{"formula": "tetragonal PrPtSi", "sg": "I41md", "xc": "DFT-PBE", "crystal density [g/cm3]": 9.22, "decomposition energy (negative if stable) [meV per atom]": -79, "total density of states (TDOS) at EF [per eV per atom]": 0.75}
{"formula": "tetragonal Li2SrSnSe4", "sg": "I-42m", "xc": "HSEsol", "volume [Å3/atom]": 24.7}
{"formula": "Cs3MnO3", "sg": "P-1", "xc": "DFT (r2SCAN)", "largest site-resolved magnetic moment [μ_B]": 2.95, "magnetization [T]": 0.00, "energetic preference for ferromagnetism over the lowest-lying alternative ordering [meV per magnetic atom]": -70.6}
{"formula": "Li5Cr3O8", "sg": "P1", "xc": "r2SCANh", "energy gap at the r²SCANh level [eV]": 1.27, "r²SCANh direct–fundamental gap difference [eV]": 0.06}
{"formula": "thortveitite (Sc2Si2O7)", "xc": "DD-r2SCANH", "calculated energy band gap [eV]": 8.08}
{"formula": "hexagonal TaF3", "sg": "P63/mmc", "case": "no spin", "xc": "r2SCAN+rVV10", "volume [Å3/atom]": 14.7}
{"formula": "orthorhombic LiAgAl2S4", "sg": "Pmn21", "xc": "DFT (r2SCAN)", "magnetization M [μ_B/atom]": 0.00}
{"formula": "trigonal YB9", "sg": "P-3m1", "case": "no spin", "xc": "DFT (r2SCAN)", "calculated energy band gap [eV]": 0.00}
{"formula": "Lu2BeO4", "sg": "Cmc21", "xc": "DFT (r2SCAN)", "crystal density [g/cm3]": 8.61, "cohesive energy of the solid [eV atom⁻¹]": 6.83}
{"formula": "monoclinic LuYTaVO8", "sg": "P2", "xc": "DFT (r2SCAN)", "volume [Å3/atom]": 11.7}
{"formula": "TiIrH", "sg": "P4/mmm", "xc": "DFT (r2SCAN)", "magnetization M [μ_B/atom]": 0.00}
{"formula": "Cs3FeS5", "sg": "C2/c", "xc": "r2SCAN+rVV10", "largest site-resolved magnetic moment [μ_B]": 3.23, "magnetization [T]": 0.00, "energetic preference for ferromagnetism over the lowest-lying alternative ordering [meV per magnetic atom]": -544}
{"formula": "orthorhombic CsAu4Sb2", "sg": "Cmmm", "xc": "r2SCAN+rVV10", "magnetization M [μ_B/atom]": 0.00}
{"formula": "Cs2AcSe2", "sg": "R-3m", "xc": "r2SCAN+rVV10", "magnetization M [μ_B/atom]": 0.00}
{"formula": "trigonal SrNi6", "sg": "P-31m", "xc": "DFT-PBEsol", "crystal density [g/cm3]": 6.75, "total density of states (TDOS) at EF [per eV per atom]": 1.57}
{"formula": "tetragonal CaMgF4", "sg": "I41/a", "xc": "DFT (r2SCAN)", "crystal density [g/cm3]": 3.14, "decomposition energy (negative if stable) [meV per atom]": 56, "cohesive energy of the solid [eV atom⁻¹]": 5.20}
{"formula": "tetragonal CeCo9Si4", "sg": "I4/mcm", "xc": "DFT-PBEsol", "formation enthalpy [eV atom⁻¹]": -0.54}
{"formula": "La6Si3Te14", "sg": "P3", "xc": "r2SCAN+rVV10", "magnetization M [μ_B/atom]": 0.00}
{"formula": "tetragonal Hg2CoSe3", "sg": "P-4m2", "xc": "DFT (r2SCAN)", "crystal density [g/cm3]": 7.28, "decomposition energy (negative if stable) [meV per atom]": 27, "cohesive energy of the solid [eV atom⁻¹]": 2.46, "total density of states (TDOS) at EF [per eV per atom]": 0.00}
{"formula": "monoclinic TlI7", "sg": "P21/m", "xc": "r2SCAN+rVV10", "volume [Å3/atom]": 43.3}
{"formula": "α-As2Te3", "sg": "C2/m", "lab value": "formation enthalpy = -38 kJ/mol", "xc": "rev-vdW-DF2", "formation enthalpy [eV atom⁻¹]": -0.01}
{"formula": "tetragonal KInSb2", "sg": "I4/mmm", "xc": "the learned potential PET-MAD, at its own relaxed structure and not DFT's", "volume of the structure optimised with an ML potential alone [Å3/atom]": 34.35, "formation energy from geometry optimization with a machine learning interatomic potential alone [eV atom⁻¹]": -0.276, "ML-predicted energy above hull at the ML-relaxed geometry [meV per atom]": 172}
{"formula": "TiCrAlC", "sg": "P-6m2", "xc": "DFT (r2SCAN)", "largest site-resolved magnetic moment [μ_B]": 1.47, "magnetization [T]": 0.00, "magnitude of the spin polarization at the Fermi level [%]": 0.0, "energetic preference for ferromagnetism over the lowest-lying alternative ordering [meV per magnetic atom]": -23.9}
{"formula": "rhombohedral Cs2Fe2O3Se", "sg": "R32", "case": "transition: Néel", "xc": "r2SCAN linear response", "Curie-Weiss temperature from linear response [K]": -1689, "spin-wave bandwidth (linear response) [meV]": 208, "spin-wave velocity (linear response) [km s⁻¹]": 71.8}